Computed values

F-saturated Si(111) (one F bonded to each top Si atom) after 1.7 F per nm² has been adsorbed, 1.15 nm² cell
functional: RPBE//r2SCAN+rVV10
remark: a rebuilt layer, which a real surface needn't reach; r2SCAN+rVV10 missed its lab check on level shifts
modification-induced vacuum level shift, measured against the potential deep inside the slab: -0.02 eV

4H-SiC(0001)–H (one H per topmost Si) after Br substitution at 12.2 sites per nm², 0.98 nm² cell
functional: rev-vdW-DF2//r2SCAN+rVV10
remark: a rebuilt layer, which a real surface needn't reach; on the hexagonally stacked one of this polytype's two terraces; r2SCAN+rVV10 missed its lab check on level shifts
modification-induced vacuum level shift, measured against the potential deep inside the slab: 0.03 eV

initially bare Ge(100), with buckled dimers (p(2×2)), after adsorbing 3.1 S per nm², 1.28 nm² cell
functional: r2SCAN+rVV10
remark: a rebuilt layer, which a real surface needn't reach; this method missed its lab check on level shifts
modification-induced vacuum level shift, measured against the potential deep inside the slab: 0.89 eV

NH₂/H-terminated GaN(101̄0) (NH₂ on every top Ga, H on every top N) with 8.1 HF nm⁻² adsorbed, 0.99 nm² cell
functional: r2SCAN+rVV10
modification-induced vacuum level shift, measured against the potential deep inside the slab: -0.86 eV

F-substituted rutile SnO₂(110) (initially bare, 1.6 O/nm² replaced, 2 F per O), 1.29 nm² cell
functional: RPBE//r2SCAN+rVV10
remark: sensitive to the slab's thickness
modification-induced vacuum level shift, measured against the potential deep inside the slab: 0.61 eV

hydroxylated cubic bixbyite Y₂O₃(111) (initial bridging OH density 3.1 nm⁻²) at an adsorbed HCl coverage of 2.1 nm⁻², 1.94 nm² cell
functional: r2SCAN+rVV10
remark: a rebuilt layer, which a real surface needn't reach
modification-induced vacuum level shift, measured against the potential deep inside the slab: 0.26 eV

bare m-ZrO₂(001) in a rearranged geometry after 1:2 exchange of oxygen for chlorine at 5.6 O sites/nm², 1.07 nm² cell
functional: RPBE//r2SCAN+rVV10
remark: a rebuilt layer, which a real surface needn't reach
modification-induced vacuum level shift, measured against the potential deep inside the slab: 0.89 eV

initially bare hexagonal La2O3(0001), after adsorbing 1.7 HF per nm², 1.20 nm² cell
functional: RPBE//r2SCAN+rVV10
remark: a rebuilt layer, which a real surface needn't reach
modification-induced vacuum level shift, measured against the potential deep inside the slab: -0.07 eV